Computed values

Calculations on the band of the symmetric Si-C stretch of CH3 bonded to Si (mixed with the symmetric Si-O stretch of O bonded to two Si; one mode per cell) at the reacting site before the step O-SiMe3* + SiCl4 → O-SiCl3* + SiMe3Cl (earlier: SiMe3(NMe2) binds at O-H and loses NMe2 as HNMe2) on α-cristobalite SiO2(101) with 4.9 single silanols per nm² (1.6 nm² cell) with rev-vdW-DF2 yield an average length of the stretching bonds of 1.871 Å.